First-principles data

Within HLE17, a (100) surface slab of GeK2MgSe4 (≈12-Å-thick layer, indices in the ordered crystal's lattice basis) is found to have an electron affinity of 4.7 eV.

Within DFT (PBEsol), ordered Rb0.75K0.25InSbH (space group R3m, #160) is found to have an energy of formation of -0.3 eV/atom.